Calculated properties

r²SCAN predicts that interstitial Ti (Ti_i) diffusion in zinc blende ZnS (+1 charge state, unpaired electrons: 3) (remark: If the spin changes on the way, to 1 unpaired electrons, the barrier in r2SCAN could be as low as 1.22 eV; If the spin changes on the way, to 1 unpaired electrons, the barrier in HSE06 could be as low as 1.34 eV) has a migration barrier (in all three dimensions) of 1.48 eV.

r²SCAN gives the (101) Cu2GaF6 surface (Pnnm) (top layer F, then CuF) an outer atoms move out from slab middle (F) of -0.35 Å.

r²SCAN predicts that the (101) scheelite-type KTcO4 surface (I4_1/a) (top layer K, then O, from the bulk band edges) has an electron affinity of 3.22 eV.

HSE06 predicts that O-site F (F_O) in K2Pb(SO4)2 (R-3m) (site 6c at 0 0 0.33) has a transition level above valence band (+1/-1) of 3.21 eV and a transition level below conduction band (+1/-1) of 2.86 eV.